C11b tungsten silicide, 600 K
functional: r2SCAN
median mean free path (MFP) of heat-conducting phonons: 27 nm
median group velocity of heat-carrying phonons: 3.5 km/s
median phonon lifetime (heat-carrying modes): 7.6 ps

cubic ZnIr2Se4 [Fd-3m, No. 227], 600 K
functional: r2SCAN
median mean free path (MFP) of heat-conducting phonons: 81 nm
median group velocity of heat-carrying phonons: 2.2 km/s
median phonon lifetime (heat-carrying modes): 33 ps